r2SCAN run on indium zinc oxide (amorphous, 2 In per 1 Zn), O atom (bonded to 3 In and 1 Zn; 3.81 Å from the defect) at interstitial H (charge -1; as a hydroxyl; nearest metals In at 2.4 Å, In at 2.7 Å, In at 2.7 Å, In at 3.3 Å and In at 3.4 Å) (remark: such values missed their lab check; a learned potential made the glass; it may ionize in a larger cell; metals trap two of the electrons, and in HSE06 such forms are almost never as stable as charge +1) finished: ¹⁷O quadrupolar coupling constant C_Q = -2.19 MHz, electric-field-gradient (EFG) asymmetry η = 0.30